Computed values

According to SCAN+rVV10, a vanadium dopant on a niobium site in Al4Nb2La (No. 139) (1 in 8) has a density of states within about 0.4 eV of the Fermi level of 0.700 states/eV per atom.
According to DFT (LDA), a neutral Zn vacancy (site 4 of 4) in SrCa3Zn8 (P3m1) (36-atom cell) has a density of states within about 0.4 eV of the Fermi level of 0.493 states/eV per atom.
At the DFT (PBEsol) level, neutral V(Cu) in InCu4Ca (No. 216) (24-atom cell) shows a density of states within about 0.4 eV of the Fermi level of 0.451 states/eV per atom.
At the DFT (LDA) level, neutral Cr(Al) in AlCrTi4N2 (No. 187) (32-atom cell) (remark: doubtful: the run may have ended in a false, metastable or unconverged electronic or spin state) shows a density of states within about 0.4 eV of the Fermi level of 0.984 states/eV per atom, a net spin moment of the cell of 0.000 μB and a largest spin moment on one atom of 0.000 μB.
At the DFT (LDA) level, Mo2Se3Te (No. 2) shows a density of states within about 0.4 eV of the Fermi level of 0.334 states/eV per atom.
At the vdW-DF-cx level, CuAgCo2 (No. 139) shows a density of states within about 0.4 eV of the Fermi level of 1.148 states/eV per atom, a spin polarisation near the Fermi level of -73.59 % and a largest spin moment on one atom of 1.678 μB.
According to BLYP, Fe2ScGeC (No. 63) has a density of states within about 0.4 eV of the Fermi level of 0.731 states/eV per atom, a spin polarisation near the Fermi level of -34.50 % and a largest spin moment on one atom of 0.893 μB.
According to TM, Hf(Ti) (14-fold site) in Sn7Ti10 (No. 162) (1 in 20) has a density of states within about 0.4 eV of the Fermi level of 0.869 states/eV per atom.
At the MS-PBEl level, Mo6W3V2Nb (No. 65) shows a density of states within about 0.4 eV of the Fermi level of 0.541 states/eV per atom.
According to DFT (r2SCAN), IrLi2Si3 (No. 194) has a density of states within about 0.4 eV of the Fermi level of 0.260 states/eV per atom.
According to DFT (PBEsol), Ca substituting for In (11-fold site) in Pd2In3 (P-3m1) (1 in 18) has a density of states within about 0.4 eV of the Fermi level of 0.305 states/eV per atom.
According to N12, ZnSr4 (No. 221) has a density of states within about 0.4 eV of the Fermi level of 1.293 states/eV per atom.